First-principles data

PET-OMat-S (machine-learned potential) run on HgCdGe2P3As (No. 1) finished: lowest optical phonon at the zone centre (negative if imaginary) = 41.42 cm⁻¹
PET-OMat-S (machine-learned potential) run on NiCo6Fe2Y3 (No. 166) finished: lowest optical phonon at the zone centre (negative if imaginary) = 78.60 cm⁻¹
PBEsol run on LiZrRhGe (F-43m) finished: lowest optical phonon at the zone centre (negative if imaginary) = 178.4 cm⁻¹, mean electronic relative permittivity = 17.75, long-wavelength refractive index (mean over directions) = 4.213, birefringence (extraordinary less ordinary index) = 0.000
SevenNet-l3i5 (machine-learned potential) run on Cu2NiTa (No. 59) finished: lowest optical phonon at the zone centre (negative if imaginary) = 70.90 cm⁻¹
PET-OMat-S (machine-learned potential) run on SnLi4SiS6 (No. 8) finished: lowest optical phonon at the zone centre (negative if imaginary) = 70.17 cm⁻¹
PET-OMat-S (machine-learned potential) run on SnTi2P (No. 194) finished: lowest optical phonon at the zone centre (negative if imaginary) = 73.65 cm⁻¹
r2SCAN run on As5P, two-dimensional structure, +3% biaxial strain in its plane (remark: doubtful: it relaxed to a cell whose proportions differ from the given one's by over 8%) finished: lowest optical phonon at the zone centre (negative if imaginary) = 24.72 cm⁻¹
rigid-ion Morse (force field) run on Zr3Ca2O8 (No. 12) finished: lowest optical phonon at the zone centre (negative if imaginary) = 137.1 cm⁻¹
PBEsol run on HfCu2Zn (P4/mmm) finished: lowest optical phonon at the zone centre (negative if imaginary) = 116.5 cm⁻¹
SevenNet-0+D3(BJ) (machine-learned potential) run on CHP5O3 (No. 9) (remark: doubtful: it relaxed to a cell whose proportions differ from the given one's by over 8%) finished: lowest optical phonon at the zone centre (negative if imaginary) = 63.04 cm⁻¹
PET-OMat-S (machine-learned potential) run on In5Sb3As2 (C2) finished: lowest optical phonon at the zone centre (negative if imaginary) = 48.20 cm⁻¹
HSE06 run on Fe7Co (No. 225) (remark: doubtful) finished: lowest optical phonon at the zone centre (negative if imaginary) = 64.49 cm⁻¹